Simulation summary

We ran DFT (r2SCAN) on IrWB<sub>4</sub> (Pmmn) (NSP calculation) and found that its shear modulus is 219 GPa and its Young's modulus is 533 GPa.
We ran r2SCAN+rVV10 on Ti<sub>2</sub>SeS<sub>3</sub> (P3m1) and found that its density is 3.75 g/cm³, its energy above competing phases is 1 meV/atom, its cohesive energy is 5.09 eV/atom and its states at Fermi level is 0.12 per eV per atom.
We ran r2SCAN+rVV10 on HfCu<sub>3</sub>LiS<sub>4</sub> (R3m) and found that its volume is 16.5 Å³ per atom.
We ran DFT (r2SCAN) on Al<sub>4</sub>Pt<sub>4</sub>Ce (P6<sub>3</sub>/mmc) (remark: the magnetic order is undecided) and found that its net moment is 0.00 μB per atom.
We ran r2SCAN+U on MoWO<sub>4</sub> (Cmmm) and found that its net moment is 0.67 μB per atom.
We ran DFT (r2SCAN) on PtRb<sub>2</sub>SbAs (Pnma) and found that its net moment is 0.00 μB per atom.
We ran GW (G₀W₀@r2SCAN) on cubic perovskite HfBaS<sub>3</sub> and found that its calculated band gap is 1.80 eV.
When SnZr<sub>5</sub>Sb<sub>3</sub> (P6<sub>3</sub>/mcm) is calculated with DFT (r2SCAN), the calculated band gap is 0.00 eV.
We ran DFT-PBE on RbICl<sub>4</sub> (I4/mcm) and found that its density is 2.64 g/cm³ and its cohesive energy is 2.20 eV/atom.
As measured, BiOBr (P4/nmm) has a density of 8.08 g/cm³ (tetragonal, 298 K). We ran DFT-PBE on matlockite-type BiOBr and found that its density is 6.87 g/cm³, its energy above competing phases is -53 meV/atom and its cohesive energy is 3.47 eV/atom.
We ran DFT (r2SCAN) on FeLaCaH<sub>5</sub> (Imm2) and found that its net moment is 0.00 μB per atom.
We ran DFT (r2SCAN) on Mn<sub>3</sub>B (Cmcm) and found that its energy of formation is -0.22 eV per atom.
We ran r2SCAN+U on CoRb<sub>2</sub>I<sub>4</sub> (P2<sub>1</sub>/m) and found that its largest atomic moment is 2.59 μB, its magnetisation is 0.00 T and its lead of parallel spins over the best other order is -1 meV per magnetic atom.
We ran r2SCAN+U+rVV10 on CoAgNI<sub>3</sub> (P-31m) and found that its net moment is 0.00 μB per atom.
We ran r2SCAN, harmonic on SrBr<sub>2</sub> (C2/m) and found that its lowest optical phonon at Γ (negative if imaginary) by r2SCAN is 20 cm⁻¹, its highest phonon at Γ without the LO shift by r2SCAN is 151 cm⁻¹, its lowest phonon among the waves that double the cell (negative if imaginary) by r2SCAN is 14 cm⁻¹, its most imaginary phonon (negative, or 0 if there is none) by r2SCAN is 0 cm⁻¹, its top of the phonon spectrum by r2SCAN is 182 cm⁻¹ and its mean phonon frequency by r2SCAN is 96 cm⁻¹.
We ran DFT (r2SCAN) on OsV<sub>2</sub>B<sub>2</sub> (P4/mbm) and found that its density is 10.40 g/cm³, its cohesive energy is 6.65 eV/atom and its states at Fermi level is 0.64 per eV per atom.